DFT results

According to HISS, interstitial O2 in low-density a-InGaZnO4 (5.53 g/cm³) (at a site beside a void where it rests at charge 0 as a triplet O2 molecule, with O bonded to no metal, and O bonded to no metal) (remark: a learned potential made the glass; not checked against measurements, and a related check on crystals missed; one site in one model) has a correlation energy U of -0.68 eV.